Simulation summary

Sn2PdIrCa (P4/nmm) was studied in r²SCAN, where its field gradient Vzz (Ca) equals 1.07 ×10²¹ V/m², its field gradient's asymmetry (Ca) equals 0.00, its quadrupole coupling size (Ca) equals 1.06 MHz, its highest NQR line (Ca) equals 0.227 MHz, its field gradient Vzz (Pd) equals 6.46 ×10²¹ V/m² and its field gradient's asymmetry (Pd) equals 0.00.